Calculated properties

MoTiWS₆ (space group No. 156) by HSE06+D3(BJ) -> cell volume per atom 17 A^3/atom
Pt₂NiFe (space group No. 2) by HSEsol -> calculated band gap Eg 0.0 eV